Al2CuLiSe4 in #82, neutral Al on the Cu site (Al_Cu), 64-atom cell by DD-RSH-CAM → theoretical widest band gap in the vicinity of the Fermi level 2.058 eV, theoretical highest occupied to lowest unoccupied eigenvalue gap 1.506 eV
Hg6SSe5 in #8, neutral Se interstitial (Se_i), 24-atom cell by HSEsol → theoretical widest band gap in the vicinity of the Fermi level 0.291 eV, theoretical highest occupied to lowest unoccupied eigenvalue gap 0.291 eV
BaF6InV in #156, neutral vanadium interstitial, 27-atom cell by WC → theoretical widest band gap in the vicinity of the Fermi level 0.853 eV, theoretical highest occupied to lowest unoccupied eigenvalue gap 0.000 eV
BaF6Re in #166 by DD-r²SCANH → theoretical widest band gap in the vicinity of the Fermi level 6.950 eV, theoretical highest occupied to lowest unoccupied eigenvalue gap 6.950 eV, maximum spin magnetic moment on a single atom 1.854 Bohr magnetons
AgBr3Mn in #12, substitutional Hg impurity at the Ag site (Hg_Ag), 16.7% Hg by HSE → theoretical widest band gap in the vicinity of the Fermi level 1.207 eV, theoretical highest occupied to lowest unoccupied eigenvalue gap 0.866 eV, total magnetization of the cell 29 Bohr magnetons, maximum spin magnetic moment on a single atom 4.548 Bohr magnetons
Ba2O6SnTi in #225, substitutional Ga impurity at the Ti site (Ga_Ti), 1 in 4 by HSE → theoretical widest band gap in the vicinity of the Fermi level 4.087 eV, theoretical highest occupied to lowest unoccupied eigenvalue gap 0.000 eV
K2Li2O4Pb in #12 by GGA-PBEsol (remark: doubtful) → theoretical widest band gap in the vicinity of the Fermi level 1.717 eV
MgGeP2 in I-42d, Sn substituting for P, 1 in 16 by GGA-PBEsol (remark: doubtful) → theoretical widest band gap in the vicinity of the Fermi level 0.400 eV [experiment: undoped MgGeP2 (sphalerite, F-43m): band gap 2.0 eV]
GeSe2Sn in #31 by LDA → theoretical widest band gap in the vicinity of the Fermi level 0.458 eV, theoretical highest occupied to lowest unoccupied eigenvalue gap 0.458 eV
ZrGeO4 in I41/a, Cd substituting for Zr, 1 in 4 by r²SCAN → theoretical widest band gap in the vicinity of the Fermi level 4.161 eV, theoretical highest occupied to lowest unoccupied eigenvalue gap 0.000 eV
O4TiV in #29, substitutional Al impurity at the vanadium site (Al_V), 1 in 8 by HSE (remark: doubtful: the cells may differ in a second way, such as a distortion that only some of them made, so their differences needn't come from the stated change) → theoretical widest band gap in the vicinity of the Fermi level 2.405 eV, theoretical highest occupied to lowest unoccupied eigenvalue gap 2.405 eV
O7P2Si in #14 by GW (G₀W₀@r²SCAN) → theoretical widest band gap in the vicinity of the Fermi level 8.839 eV, theoretical highest occupied to lowest unoccupied eigenvalue gap 8.839 eV
CaO5Sn2 in #63, neutral O vacancy (V_O) (3-fold site), 48-atom cell by r²SCAN → theoretical widest band gap in the vicinity of the Fermi level 1.440 eV, theoretical highest occupied to lowest unoccupied eigenvalue gap 1.440 eV
AsKS3 in #1, substitutional Se impurity at the S site (Se_S) (2-fold site), 1 in 18 by r²SCAN+D3(BJ) → theoretical widest band gap in the vicinity of the Fermi level 2.060 eV, theoretical highest occupied to lowest unoccupied eigenvalue gap 2.060 eV
Ga4SSe3 in #187, substitutional Cd impurity at the Ga site (Cd_Ga) (site 2 of 4), 3.12% Cd by PBEsol+D3(BJ) → theoretical widest band gap in the vicinity of the Fermi level 0.830 eV, theoretical highest occupied to lowest unoccupied eigenvalue gap 0.000 eV
C2NH8Br in #11, substitutional Ge impurity at the N site (Ge_N), 1 in 4 by HSE06+D3 → theoretical widest band gap in the vicinity of the Fermi level 4.100 eV, theoretical highest occupied to lowest unoccupied eigenvalue gap 0.579 eV, total magnetization of the cell 1 Bohr magnetons, maximum spin magnetic moment on a single atom 0.222 Bohr magnetons
Al5As4InSb2 in #156, substitutional Hg impurity at the Al site (Hg_Al) (site 4 of 5), 1 in 20 by HSE (remark: doubtful) → theoretical widest band gap in the vicinity of the Fermi level 0.612 eV, total magnetization of the cell 0.000 Bohr magnetons, maximum spin magnetic moment on a single atom 0.000 Bohr magnetons
As2CaGa2 in #194 by HSE → theoretical widest band gap in the vicinity of the Fermi level 0.441 eV, theoretical highest occupied to lowest unoccupied eigenvalue gap 0.441 eV
Y3Sc2In3N8 in Cm by HSE → theoretical widest band gap in the vicinity of the Fermi level 2.060 eV, theoretical highest occupied to lowest unoccupied eigenvalue gap 2.060 eV
AsIn2P in #8 by HSE → theoretical widest band gap in the vicinity of the Fermi level 0.821 eV, theoretical highest occupied to lowest unoccupied eigenvalue gap 0.821 eV
BaMgO8Si2Sr2 in #164, substitutional Cl impurity at the O site (Cl_O) (6-fold site), 1 in 24 by DSH (remark: doubtful) → theoretical widest band gap in the vicinity of the Fermi level 3.925 eV
N8Sc5Y3 in #6, neutral N vacancy (V_N) (site 1 of 8), 32-atom cell by HSE → theoretical widest band gap in the vicinity of the Fermi level 0.540 eV, theoretical highest occupied to lowest unoccupied eigenvalue gap 0.000 eV
tetradymite-type Bi2Te2Se in R-3m by LDA → theoretical widest band gap in the vicinity of the Fermi level 0.238 eV, theoretical highest occupied to lowest unoccupied eigenvalue gap 0.238 eV [experiment: band gap 0.3 eV (n-type)]
GaIn3Sb4 in #121, substitutional B impurity at the Ga site (B_Ga), 1 in 4 by HSE → theoretical widest band gap in the vicinity of the Fermi level 0.378 eV, theoretical highest occupied to lowest unoccupied eigenvalue gap 0.378 eV